Computed values

* CaGe2As2 [R-3m]: rVV10 wavenumber of the lowest-lying optical phonon at the Brillouin zone centre (negative if imaginary) 60.08 cm-1